Computed values

MgAu2Sn(110) slab [Fm-3m, cubic], 4.8 Å slab by PBEsol => γ_surf 0.7 J/m^2
Ag2HgGeTe4(100) slab [I-42m, tetragonal], 12.7 Å slab by PBEsol => γ_surf 0.4 J/m^2
Ba6Pt2Au(10-10) slab [P-31m, trigonal], 20.5 Å slab by WC (remark: doubtful: it includes the strain energy of another functional's geometry) => γ_surf 0.7 J/m^2
Pd8AuSn6(11-20) slab [R-3, rhombohedral], 7.8 Å slab by HSE06 (remark: doubtful: it includes the strain energy of another functional's geometry) => γ_surf 1.1 J/m^2
Mg5Pd4Sn [P4/mmm], (110) surface, 4.4 Å film by r2SCAN => γ_surf 1.0 J/m^2
ZrAgAl(11-20) slab [P-6m2, hexagonal], 11.2 Å slab by PBEsol => γ_surf 1.7 J/m^2
Hf6ZnSn2(10-10) slab [P-62m, hexagonal], 19.8 Å slab by HSE06 (remark: doubtful: it includes the strain energy of another functional's geometry) => γ_surf 2.0 J/m^2
Ge3C2(110) slab [Imm2, orthorhombic], 8.1 Å slab by LDA (remark: doubtful: it includes the strain energy of another functional's geometry) => γ_surf 2.1 J/m^2
Na3GaI4(100) slab [I4/mmm, tetragonal], 9.6 Å slab by PBEsol => γ_surf 0.1 J/m^2
Ta8Co(110) slab [I4/mmm, tetragonal], 13.5 Å slab by r2SCAN => γ_surf 2.7 J/m^2
CoPS(010) slab [P21/c, monoclinic], 13.4 Å slab by LDA (remark: doubtful: it includes the strain energy of another functional's geometry) => γ_surf 1.8 J/m^2
AgMnO2(100) slab [C2/m, monoclinic], 10.7 Å slab by PBEsol+SOC (remark: not the ground state; doubtful: it includes the strain energy of another functional's geometry) => γ_surf 0.4 J/m^2
InAu2SbBi2(11-20) slab [R3m, rhombohedral], 4.7 Å slab by HSE06 (remark: doubtful: it includes the strain energy of another functional's geometry) => γ_surf 0.3 J/m^2
MnZnF4(010) slab [P21/c, monoclinic], 9.6 Å slab by HSE06 (remark: not the ground state) => γ_surf 0.5 J/m^2
ScZrSnC(11-20) slab [P63mc, hexagonal], 8.3 Å slab by PBEsol => γ_surf 2.0 J/m^2
tetragonal double perovskite Ba2YTaO6(100) slab, 5.9 Å slab by HSE06 => γ_surf 1.0 J/m^2
Mg2YGa4 [C2/c], (001) surface, 8.6 Å film by PET-OMat-S (machine-learned potential) => γ_surf 0.8 J/m^2
Ca2RhF8 [C2/m], (001) surface, 8.5 Å film by PBEsol => γ_surf 0.4 J/m^2
Ti2RuNi2Al5(101) slab [P4/mmm, tetragonal], 8.6 Å slab by r2SCAN => γ_surf 2.4 J/m^2
Ta11Nb(010) slab [Cmmm, orthorhombic], 20.9 Å slab by r2SCAN => γ_surf 2.6 J/m^2
ordered PbSe0.5Te0.5(11-20) slab [R3m, rhombohedral], 6.5 Å slab by PBEsol => γ_surf 0.3 J/m^2
La2Pd6Sn [P-3m1], (10-11) surface, 7.7 Å film by HSE06 (remark: doubtful: it includes the strain energy of another functional's geometry) => γ_surf 1.0 J/m^2
Fr2PdH6 [Fm-3m], (110) surface, 9.6 Å film by MS1 (remark: doubtful: it includes the strain energy of another functional's geometry) => γ_surf 0.2 J/m^2
Fe2CoGe(110) slab [F-43m, cubic], 4.0 Å slab by r2SCAN+rVV10 => γ_surf 2.1 J/m^2
PtGeTe(100) slab [Pca21, orthorhombic], 12.5 Å slab by LDA (remark: doubtful: it includes the strain energy of another functional's geometry) => γ_surf 1.1 J/m^2
Y3PdZn2(110) slab [P4/mmm, tetragonal], 9.9 Å slab by optB88-vdW (remark: doubtful: it includes the strain energy of another functional's geometry) => γ_surf 1.2 J/m^2
MgCd2STe2(010) slab [Imm2, orthorhombic], 19.9 Å slab by HSE06 => γ_surf 0.2 J/m^2
MoAs2(110) slab [C2/m, monoclinic], 6.1 Å slab by r2SCAN => γ_surf 1.1 J/m^2
ZrCo2P2(100) slab [I4/mmm, tetragonal], 7.3 Å slab by PBEsol => γ_surf 2.2 J/m^2
MgHg2Te3(010) slab [Imm2, orthorhombic], 13.8 Å slab by HSE06 => γ_surf 0.1 J/m^2
PdAg4Zn5(101) slab [P4/mmm, tetragonal], 9.1 Å slab by PBEsol => γ_surf 1.3 J/m^2
Sr3RhIn3Sn2(10-10) slab [P-62m, hexagonal], 20.0 Å slab by SevenNet-l3i5 (machine-learned potential) => γ_surf 0.4 J/m^2